DFT results

According to ωB97M-V//ωB97X-D3(BJ), the dipolar dissociation (DD) channel e⁻ + Si(O)HBr → H⁻ + [SiOBr]⁺ + e⁻ (gas phase) (remark: not checked against measurements) has a reaction threshold energy from thermochemistry at 0 K of 11.75 eV.
According to ωB97M-V//ωB97X-D3(BJ), the gas-phase dissociative electron attachment e⁻ + AlMe(NEt2) → AlMe + NEt2⁻ (remark: not checked against measurements) has a reaction threshold energy from thermochemistry at 0 K of 1.50 eV.
At the B2GP-PLYP-D3(BJ)//ωB97X-D3(BJ) level, the gas-phase electron-impact dissociative ionization V(O)H + e⁻ → O⁺ + VH + 2e⁻ (remark: not checked against measurements) shows a reaction threshold energy from thermochemistry at 0 K of 20.19 eV.
At the B2GP-PLYP-D3(BJ)//ωB97X-D3(BJ) level, dissociative ionization of gas-phase RhH(CO)3 by electron impact to give Rh(CO)3⁺ + H + 2e⁻ (remark: not checked against measurements) shows a reaction threshold energy from thermochemistry at 0 K of 10.58 eV.
At the ωB97M-V//ωB97X-D3(BJ) level, the gas-phase dissociative electron attachment e⁻ + InCpMe2 → InMe2 + Cp⁻ (remark: not checked against measurements) shows a reaction threshold energy from thermochemistry at 0 K of 0.80 eV.
According to ωB97M-V//ωB97X-D3(BJ), the gas-phase dissociative electron attachment e⁻ + HfCp2Cl2 → HfCpCl2⁻ + Cp (remark: not checked against measurements; a ground state's spin is unsure) has a reaction threshold energy from thermochemistry at 0 K of 3.29 eV.
According to CCSD(T)//ωB97X-D3(BJ), the dipolar dissociation (DD) channel e⁻ + IrBr3 → Br⁻ + [IrBr2]⁺ + e⁻ (gas phase) (remark: not checked against measurements; a ground state's spin is unsure) has a reaction threshold energy from thermochemistry at 0 K of 8.41 eV.
According to B2GP-PLYP-D3(BJ)//ωB97X-D3(BJ), the gas-phase dissociative electron attachment e⁻ + LaMeCl2 → LaMeCl⁻ + Cl (remark: not checked against measurements) has a reaction threshold energy from thermochemistry at 0 K of 4.22 eV.